PBEsol on HSE06 geometries gives silicon on the aluminum site complexed with titanium on the aluminum site in wurtzite AlN (P6_3mc, hexagonal) (charge 0, spin 1, about C1 symmetry, nucleus: Al with 4 N at 1.83 to 1.97 Å, 3.14 Å from the atom with the most spin) an aluminum-27 nuclear quadrupole coupling eQV_zz/h of 5.85 MHz and a Voronoi spin population of the atom of 0.009 electrons.

PBEsol on HSE06 geometries gives lanthanum on the aluminum site complexed with lanthanum on the aluminum site in sapphire (Al2O3) (charge -1, spin 1/2, about C1 symmetry, nucleus: Al with 6 O at 1.80 to 2.06 Å, 3.39 Å from the atom with the most spin) an aluminum-27 nuclear quadrupole coupling eQV_zz/h of -10.7 MHz and a Voronoi spin population of the atom of 0.008 electrons.